DFT results

| Formula | Space group | System | Theory | Remark | Substitutional energy [eV] |
|---|---|---|---|---|---|
| Ba2CdPoO6 | Fm-3m | I substituting for Po, 1 in 4 | AM05 | doubtful: it includes the strain energy of another functional's geometry | 0.2 |
| In3N2P | Cmc2_1 | Pb dopant on an In site (Pb_In) (site 3 of 3), on 1 of 12 sublattice sites | HSE06 hybrid DFT | - | 1.8 |